## Rb4Sm3BiSe8 [R-3m]
r2SCAN+rVV10 results
energy separation between the two highest valence bands: 0.00 eV

## Cs2SnAs2O6 [P-3m1]
r2SCAN meta-GGA results
energy separation between the two highest valence bands: 0.00 eV

## PbYCuSe3 [Cmcm]
r2SCAN meta-GGA results
energy separation between the two highest valence bands: 0.01 eV

## C33H24N4 [P1]
r2SCAN+rVV10 results
energy separation between the two highest valence bands: 0.14 eV

## RaHfF6 [R-3m]
r2SCAN meta-GGA results
energy separation between the two highest valence bands: 0.25 eV

## KAgMgCl4 [P21/m]
r2SCAN+rVV10 results
energy separation between the two highest valence bands: 0.06 eV

## ScTiSbO6 [P-31c]
r2SCAN meta-GGA results
energy separation between the two highest valence bands: 0.00 eV

## CaBe2P2 [P-3m1]
r2SCAN meta-GGA results
energy separation between the two highest valence bands: 0.00 eV

## KBa2AcF8 [I-4m2]
r2SCAN meta-GGA results
energy separation between the two highest valence bands: 0.00 eV

## Tl2HfI6 [R-3]
r2SCAN+rVV10 results
energy separation between the two highest valence bands: 0.11 eV

## Rb3(B12H12)At [R-3m]
r2SCAN meta-GGA results
energy separation between the two highest valence bands: 0.00 eV

## NaY2TaO6 [R3]
r2SCAN meta-GGA results
energy separation between the two highest valence bands: 0.01 eV

## SrGa2O4 [P21]
r2SCAN meta-GGA results
energy separation between the two highest valence bands: 0.00 eV

## FrRbAt2 [R-3m]
r2SCAN+rVV10 results
energy separation between the two highest valence bands: 0.00 eV

## Al4CO4 [Cmc21]
r2SCAN meta-GGA results
energy separation between the two highest valence bands: 0.00 eV

## Ag5SbSe4 [Cmc21]
r2SCAN meta-GGA results
energy separation between the two highest valence bands: 0.11 eV

## YCuZnAs2 [P3m1]
r2SCAN meta-GGA results
energy separation between the two highest valence bands: 0.00 eV

## GeSe [R-3m]
r2SCAN+rVV10 results
energy separation between the two highest valence bands: 2.42 eV

## GaC4N2H4I3 [P-1]
r2SCAN+rVV10 results
energy separation between the two highest valence bands: 0.01 eV

## RbBa2PaS5 [Immm]
r2SCAN+rVV10 results
energy separation between the two highest valence bands: 0.35 eV

## AlNb(PO4)2(SO4) [Cc]
r2SCAN meta-GGA results
energy separation between the two highest valence bands: 0.15 eV

## SrZrSi3O9 [P-6c2]
r2SCAN meta-GGA results
energy separation between the two highest valence bands: 0.11 eV

## Ga4Sb2O9 [Pbam]
r2SCAN meta-GGA results
energy separation between the two highest valence bands: 0.00 eV

## chalcopyrite AgGaSe2 [I-42d]
r2SCAN+rVV10 results
energy separation between the two highest valence bands: 0.20 eV

## Pb2(Se2)(SeH)2 [P1]
r2SCAN+rVV10 results
energy separation between the two highest valence bands: 0.74 eV

## Sr2PbBiP [P21/m]
r2SCAN+rVV10 results
energy separation between the two highest valence bands: 0.52 eV

## Li4Ho3SbSe8 [R-3m]
r2SCAN meta-GGA results
energy separation between the two highest valence bands: 0.92 eV

## C6H5NO5S [P-1]
r2SCAN+rVV10 results
energy separation between the two highest valence bands: 0.00 eV

## apatite-type Ca5V3O12F
r2SCAN meta-GGA results
energy separation between the two highest valence bands: 0.00 eV

## Cs3(B12H12)I [R-3m]
r2SCAN meta-GGA results
energy separation between the two highest valence bands: 0.00 eV

## RbAs [P212121]
r2SCAN+rVV10 results
energy separation between the two highest valence bands: 0.00 eV

## SmYO2Br2 [P4mm]
r2SCAN+rVV10 results
energy separation between the two highest valence bands: 0.05 eV